Si2GeSn (space group No. 115), -0.5% biaxial strain in the (110) plane by PBEsol -> lowest optical phonon frequency at Γ (imaginary shown as negative) 69.09 1/cm
rutile GeO2 (space group P42/mnm), +2% biaxial strain in the (001) plane by PBE -> lowest optical phonon frequency at Γ (imaginary shown as negative) 159.1 1/cm
wurtzite GaN, at 9 GPa by PBE -> lowest optical phonon frequency at Γ (imaginary shown as negative) 134.6 1/cm, direction-averaged optical dielectric constant 5.697, isotropically averaged refractive index n(λ → ∞) 2.387, birefringence (n_e − n_o) 0.038; vs observed: GaN (P63mc) at ambient pressure: electronic permittivity 5.3; GaN (hexagonal, P63mc) at ambient pressure: refractive index 2.33 (at 1240 nm, at 1 eV)
Sb2Te3, ultrathin sheet, +3% biaxial strain in its plane by MACE-MPA-0+D3(BJ) (machine-learned potential) -> lowest optical phonon frequency at Γ (imaginary shown as negative) 49.12 1/cm
CsLaS2 (space group No. 166) by PBE -> lowest optical phonon frequency at Γ (imaginary shown as negative) 54.43 1/cm
NbP (space group I41md), -1.5% biaxial strain in the (100) plane by PBE -> lowest optical phonon frequency at Γ (imaginary shown as negative) 182.1 1/cm
CuPt-ordered In2PAs, +1% uniaxial strain along [0001], other dimensions held by LDA -> lowest optical phonon frequency at Γ (imaginary shown as negative) 48.06 1/cm
Ga3PAs2 (space group P3m1) by PBE -> lowest optical phonon frequency at Γ (imaginary shown as negative) 56.61 1/cm
PbSn3S4 (space group R-3m) by PBE -> lowest optical phonon frequency at Γ (imaginary shown as negative) -46.53 1/cm
HgZnSeTe (space group No. 160), -1.2% biaxial strain in the (0001) plane by PET-OMAD-S+D3(BJ) (machine-learned potential) -> lowest optical phonon frequency at Γ (imaginary shown as negative) 23.68 1/cm
HfTiGe2 (space group No. 11) by SevenNet-l3i5 (machine-learned potential) -> lowest optical phonon frequency at Γ (imaginary shown as negative) 90.66 1/cm
Al4P2AsSb (space group No. 111) by GFN1-xTB (tight binding) -> lowest optical phonon frequency at Γ (imaginary shown as negative) 51.34 1/cm
LiBF4 (space group No. 63) by PBEsol -> lowest optical phonon frequency at Γ (imaginary shown as negative) 27.21 1/cm, direction-averaged optical dielectric constant 1.826, isotropically averaged refractive index n(λ → ∞) 1.351
Mg4ZrSnO8 (space group No. 216) by rigid-ion Morse (force field) -> lowest optical phonon frequency at Γ (imaginary shown as negative) 139.2 1/cm
WMo (space group No. 65), +1% biaxial strain in the (100) plane by PBE -> lowest optical phonon frequency at Γ (imaginary shown as negative) 134.1 1/cm
CdHgTe2 (space group P3m1), +0.5% uniaxial strain along [11-20] by PET-OMAD-S (machine-learned potential) -> lowest optical phonon frequency at Γ (imaginary shown as negative) 18.90 1/cm